Computed values

Li5Sn2 (R-3m) | r2SCAN | lattice constant a (hexagonal axes): 4.715 Å | lattice constant c (hexagonal axes): 19.700 Å
vacancy-compensated Sc-doped Pca2₁ ZrO2, Sc on 6.25% of cation sites and vacancies on 1.56% of O sites, film orientation (001), +3% biaxial strain, Zr30Sc2O63 simulation cell, one quasi-random structure | r2SCAN (remark: not checked against measurements) | lattice constant a: 5.434 Å | lattice constant b: 5.223 Å | lattice constant c: 5.031 Å